Simulation summary

Within DFT-PBEsol, molybdenum-site copper (site 1 of 2) in β-magnesium molybdate [C2/m, #12] (1 out of 4) is found to have a total spin moment m_s of the cell of 2.999 Bohr magnetons. Within DFT (LDA), a (110)-oriented ZrNb₄Mn₅ surface [P4/mmm, #123] (4.3 Å thick) is found to have a vacuum work function of 4.0 eV. Zr₄CuSe₄S₄ [F4̄3m, #216] was studied in SevenNet-l3i5 (machine-learned potential) (remark: without LO-TO splitting), where its highest-frequency Γ mode without LO–TO splitting equals 338 cm^-1. Within r2SCAN+D3(BJ), neutral antisite boron on the iridium sublattice in HfIr₃B₄ [P6₃/m, #176] (32-atom supercell, elemental reference states) is found to have a formation energy E_f of 2.8 eV.